At the rev-vdW-DF2 level, the Rh(CH$_2$CHCH$_2$)(CO)$_2$ adsorbate on the RhAl(110) slab with mixed Al–Rh termination and a pre-existing adlayer of 2.0 CH$_3$CH(CH$_2$)CH$_3$ units per nm² (slab area 1.01 × 10⁻¹⁴ cm² per cell) (remark: the layer rearranges into a higher form than its reference, and a lower one may exist) shows a net adsorbate charge (Bader partitioning of the electron density) of -1.30 e, a Δφ on adsorption of 0.08 eV and a harmonic ν$_{max}$ of the adsorbate of 3128 cm^-1. At the r2SCAN on r2SCAN+rVV10 geometries level, a freestanding (100)-oriented antipolar Pbca Hf$_{0.5}$Zr$_{0.5}$O$_2$ thin film with a thickness of 6 cation layers (indexing cell: 10.0 × 5.2 × 5.1 Å, cation order: alternating Hf/Zr planes, NH$_3$ coverage: 2 per 27 Å² cell on each face) (remark: not checked against measurements; the bare film is only metastable) shows a ΔE$_{ads}$ per NH$_3$ vs. the bare slab (exothermic if negative) of -1.218 eV. At the rev-vdW-DF2 level, SiH$_4$ at Si-terminated MoSi$_2$(112) (tetragonal polymorph) precovered by 4.0 PF$_3$ per nm² (slab area 1.24 × 10⁻¹⁴ cm² per cell) (remark: this method missed its lab check on clean surfaces; the surface itself rearranges; the layer rearranges into a lower form than its reference; an adsorbed state may be short-lived; the layer has a lower arrangement that the search missed; the search may have missed a lower arrangement of the layer) shows a chemisorption or physisorption energy (negative if bound) of -0.34 eV and a ΔE$_{ads}$ relative to the clean surface (positive = weaker adsorption) of -0.11 eV. At the r2SCAN+rVV10 level, a single W adatom on Si(100)-(2×1), with one OH and one H on each dimer, and every OH on the same side of the row (with any surface reaction taken into account) (remark: this method missed its lab check; may include a change of the surface itself; an atom lies within the surface; it reacts with the surface, and a lower structure may well be missing) shows an adsorption energy relative to the isolated gas-phase atom (positive = exothermic) of 5.10 eV. At the DD-r2SCAN level, the (N$_{O}$ + V$_{Ga}$) complex in β-gallium oxide (Ga site: 4-fold O coordination, mean distance 1.84 Å, O site: 3-fold Ga coordination, mean distance 1.87 Å, net moment 1 μB (q = +1) and 2 μB (q = 0), metastable geometry for q = +1) (remark: it has rearranged away from the named sites; the same atoms are lower as another defect; one charge is never the lowest (negative U); the host also self-traps holes; such values missed their lab check) shows a photon energy of vertical emission on hole capture at charge 0, if radiative of 0.84 eV. At the HSE06 level, N$_{O}$ in rutile germanium dioxide in P4$_2$/mnm, tetragonal (total magnetization (μB): 1 for q = 0, 0 for q = -1) (remark: such barriers missed their lab check, and real ones can be far lower) shows a height of the crossing point above the initial-state minimum in the configuration coordinate diagram, electron capture at q = 0 of 0.03 eV, an electron capture barrier from Marcus theory (initial charge state 0) of 0.03 eV and a hole capture barrier from Marcus theory (initial charge state -1) of 0.23 eV. According to r²SCAN, copper in Fm$\bar{3}$m, cubic (fully relaxed (111)[1$\bar{1}$0] shear deformation) has a shortest Cu–Cu bond length at peak stress among bonds present in the unstrained crystal of 2.46 Å and a longest Cu–Cu bond length at peak stress (bonds as defined in the unstrained crystal) of 2.67 Å. At the r2SCAN-D4//ωB97X-D3(BJ) level, the Ta(CH$_3$)$_3$Cl$_2$···HCl precursor complex on the gas-phase protolysis pathway to Ta(CH$_3$)$_2$Cl$_3$ + CH$_4$ (2S+1 = 1) (remark: not checked against measurements) shows a 298 K enthalpy referenced to the isolated reactants of -11.0 kJ mol⁻¹. According to r2SCAN with HSE06 band edges, I$_{P}$ in GaAl$_3$P$_4$ in P$\bar{4}$3m, cubic (ordered alloy) has a (2+/0) defect level above the top of the valence band of 1.81 eV and a (2+/0) defect level below the bottom of the conduction band of 0.50 eV. According to r²SCAN, the (Be$_{In}$ + Se$_{P}$) complex in indium phosphide (charge state 0) (remark: such values missed their lab check, which had only other elements; one k-point can split like atoms by about 0.3 eV) has a P 2p binding-energy shift from the defect-free crystal in the initial-state approximation (average of 3 atoms 2.8 Å from the defect center) of -0.17 eV, an In 3d binding-energy shift from the defect-free crystal in the initial-state approximation (average of 3 atoms 3.4 Å from the defect center) of 0.35 eV, an In 3d binding-energy shift from the defect-free crystal in the initial-state approximation (average of 5 atoms 4.2 Å from the defect center) of -0.01 eV, an In 3d binding-energy shift from the defect-free crystal in the initial-state approximation (average of 3 atoms 5.0 Å from the defect center) of -0.06 eV and a P 2p binding-energy shift from the defect-free crystal in the initial-state approximation (average of 2 atoms 5.4 Å from the defect center) of 0.10 eV. At the RPBE on r2SCAN+rVV10 geometries level, a shorted capacitor of polar (Pca21) HfO2 (001) between Mo(110) electrodes (8 cation planes thick, bcc Mo strained to fit the film, abrupt single-domain model, polarization counted from cubic fluorite, with 1 O removed for each outermost cation at its top interface, polarized toward the top interface) (remark: not checked against measurements; an energy is sensitive to the k-mesh; includes any change in the interface's reconstruction) shows an O extraction energy from the stoichiometric interface (μ$_O$ from O$_2$ at 0 K, no correction applied) of 4.05 eV per O removed. According to optB88-vdW//rev-vdW-DF2, the reaction CCHCHC(O)CCHCHC* → CCHCHCO* + CCHCHC* on Pt(111) (remark: not checked against measurements) has a reaction energy at infinite separation of the adsorbed species of -0.56 eV. According to rev-vdW-DF2//r2SCAN+rVV10, the etch step *InF3 + *O + HF(g) + H2O(g) → *InF3-F + *O-H + H2O(g) (HF splitting its H-F bond over InF3 and O, with H2O as the proton's relay) on bixbyite-structure In$_2$O$_3$(111) after fluorination, 10.1 F·nm⁻² (at a site with one In that starts bonded to O at 2.09, O at 2.17, O at 2.29, F at 2.11, F at 2.16 and F at 2.24 Å, 1.78 nm² cell) (remark: not checked against measurements; the surface has many forms, and lower ones may exist) has a total adsorption energy of the two co-adsorbed reactants (negative for exothermic adsorption) of -1.74 eV. At the PBEsol on r2SCAN+rVV10 geometries level, a shorted capacitor of wurtzite Al0.67Sc0.33N (0001) between Mo(110) electrodes (8 cation planes thick, ordered alloy with zigzag chains of the rarer cation, bcc Mo strained to fit the film, abrupt single-domain model, with W in place of the metal of the electrode's first plane at its top interface, polarized toward the top interface) (remark: not checked against measurements) shows an internal electric field along the film normal (positive along the polarization) of 2.2 MV/cm. According to optB86b-vdW on r2SCAN geometries, Sb$_{i}$ migration in iridium oxide in P4$_2$/mnm, tetragonal (remark: not checked against measurements; a structure wasn't relaxed in its final electronic state) has an activation energy for migration in the [001] direction of 0.57 eV, a migration barrier in all three dimensions of 1.89 eV, a formation energy of the highest transition state for Sb migration, referenced to bulk Sb of 5.72 eV, an E$_{int}$ − E$_{min}$, with E$_{int}$ for the true interstitial and E$_{min}$ for the lowest-energy form, on a host site of 0.37 eV and a diffusion barrier between interstitial sites, excluding paths that rest on a host atom's site of 0.21 eV. According to rev-vdW-DF2, the band of the Ru-C stretch of C bonded to O and Ru (mixed with the skeletal bend at C bonded to three C and Ru; skeletal bend at Ru bonded to three Al and six C; one mode per cell) at the reacting site after the step Ru(dmbd)(CO)3 → Ru(dmbd)(CO)2* + CO* (dmbd = 2,3-dimethylbutadiene) on adsorbate-free Al(111) (computational cell 1.1 nm² in area) (remark: the product may have lower forms) has an avg. bond length (stretching bonds) of 1.898 Å.